An iridium dopant on a beryllium site in alpha-beryllium monoxide (with the pure elements as reservoirs) was studied in HSE06 (remark: an unsure finite-size correction; a hybrid suits this metal reservoir poorly; not checked against measurements), where its formation energy with Fermi level at valence band top (charge -5) equals 46.97 eV.
the post-reactive complex for TiHCl3 + AlH3 → TiH2Cl2 + AlH2Cl (ligand exchange, gas phase) (singlet) was studied in ωB97M-V//ωB97X-D3(BJ) (remark: not checked against measurements), where its enthalpy at 298 K relative to the separated reactants equals -111.8 kJ/mol.
Within r2SCAN, a bromine interstitial in platinum dialuminide (PtAl2) (Fm-3m) (most stable site, Br takes a site of Pt and pushes that atom out, Br next to 8 Al and 1 Pt, host Pt displaced off the lattice sites) is found to have a Bader charge of Br of -1.07 e and a Bader volume of Br of 28.2 Å³.
Within PBEsol on r2SCAN+rVV10 geometries, an unsupported (100) nanosheet comprising 6 cationic layers of antipolar Pbca-HfO2 (indexed on a 10.0 × 5.2 × 5.0 Å cell, with 2 HCl taken up on each face per 26 Å² cell) (remark: not checked against measurements; the bare film is only metastable) is found to have an energy change from the bare film (per HCl taken up, negative if favorable) of -1.782 eV.
Within r2SCAN ΔSCF, a Ga atom (with a share of the trapped electrons; neighbours O at 1.94, 1.97 and 2.03 Å; nearest metal In at 2.80 Å; 4.64 Å from the defect) at interstitial H (charge -1; as a hydroxyl; nearest metals Zn at 2.4 Å, Zn at 2.5 Å, In at 2.6 Å, Ga at 2.9 Å and Ga at 3.3 Å) in amorphous phase of In-Ga-Zn-O with 2:3:1 cation stoichiometry (remark: not checked against measurements; a learned potential made the glass; metals trap two of the electrons, and in HSE06 such forms are almost never as stable as charge +1; includes a lasting rearrangement of the glass; without the cell's charged background, about 0.2 eV higher per unit of positive charge) is found to have a core-level Ga 2p binding-energy shift (relative to its element's mean in the defect-free film) of 0.11 eV.
The reaction O-InMe2* + OH → O-InMe(OH)* + Me (ligand's substitution by a radical; following O-H* + InMe3 → O-InMe2* + CH4; the grafted In is bonded to one O and one OH of the surface) on hydroxylated bixbyite In2O3(111) with 3.4 bridging OH/nm² (1.78 nm² cell) was studied in rev-vdW-DF2//r2SCAN+rVV10 (remark: not checked against measurements; a barrierless path may exist; a lower path may exist; the surface has already gained unpaired spins), where its activation barrier (from the adsorbed state) equals 0.06 eV.
Within PBEsol, the band of the Si-O stretch of OH bonded to Si (mixed with the motion of the slab's own bonds; the lower in wavenumber of 2 such; one mode per cell) at the reacting site before the step O-H* + (O)2Hf(C5H5)(NMe2)* → (O)3Hf(C5H5)* + HNMe2 (earlier: HfCp(NMe2)3 binds at O-H and loses NMe2 as HNMe2, then the grafted group loses NMe2 as HNMe2 to another O-H) on amorphous SiO2 with a surface OH density of 4.1 nm⁻² (1.5 nm² cell) (remark: such values missed their lab check in r2SCAN+rVV10; one small patch, and a learned potential made the glass) is found to have a harmonic wavenumber of 899 cm-1.
the gas-phase ion-pair formation e⁻ + LaEt2(OH) → LaEt2⁺ + OH⁻ + e⁻ was studied in CCSD(T)//ωB97X-D3(BJ) (remark: not checked against measurements), where its thermochemical threshold energy at 0 K equals 8.26 eV.
Within r2SCAN, a helium interstitial in aluminium (Al) (Fm-3m) (most stable site, He next to 6 Al) (remark: rough, from a coarse k-mesh) is found to have a relaxation volume of 10.6 Å³.
Within PBEsol, C migration by the vacancy mechanism in theta-Al2O3 (C2/m) (path: the lowest for long-range travel along one line, on O's site, paired with a vacancy of O, charge 0) (remark: depends on the cell's size; not checked against measurements) is found to have a lowest principal value of the saddle's elastic dipole less the ground state's orientation average (positive if it expands the crystal) of -38.2 eV, a middle principal value of the saddle's elastic dipole less the ground state's orientation average (positive if it expands the crystal) of 1.1 eV and a highest principal value of the saddle's elastic dipole less the ground state's orientation average (positive if it expands the crystal) of 51.9 eV.
Cu(Me-amd) adsorbed on Al-terminated θ-CuAl2(001) precovered with 2.7 CH3CH(CH2)CH3 per nm² (1.46 nm² cell, Me-amd: N,N'-dimethylacetamidinate) was studied in optB88-vdW//rev-vdW-DF2 (remark: the same calculation in rev-vdW-DF2 missed its lab check on clean surfaces; the surface itself rearranges; an adsorbed state may be short-lived; the search may have missed a lower arrangement of the layer), where its change in adsorption energy from the clean surface (positive if weaker) equals -0.12 eV.
aqueous acid attack by H3O⁺ on cluster-modeled SiO2 (Si(OH)F2-OSiH3) with hydrolytic Si-O bond rupture (1 further explicit water, etchant at 1 mol/L, associative path) was studied in r2SCAN-D4/SMD//B3LYP-D4 (remark: this method missed its lab check; the change with temperature is unreliable; with so few waters the barrier may be far off), where its log10 of the Eyring rate per bond in s⁻¹ (80 °C, 1 mol/L of etchant) equals -3.9 and its log10 of the Eyring rate per bond in s⁻¹ (160 °C, 1 mol/L of etchant) equals -2.3.